Simulation summary

Li11ZrSb5 in Cm by DFT-r2SCAN → density 3.60 g/cm³, energy above competing phases 31 meV/atom, cohesive energy 2.81 eV/atom
Ba₂O₇Ta₂ in Cmcm by DFT-r2SCAN → density 7.64 g/cm³, energy above competing phases 14 meV/atom, cohesive energy 6.92 eV/atom
MnO₄Sc₂ in Fd3̄m by r²SCAN+U → density 4.01 g/cm³, energy above competing phases 0 meV/atom
BClH₄Na₂O₄ in P4/nmm by r²SCAN+rVV10 → density 2.17 g/cm³, energy above competing phases -4 meV/atom, cohesive energy 4.29 eV/atom [lab value: density = 2.08 g/cm³ (teepleite, from X-ray cell)]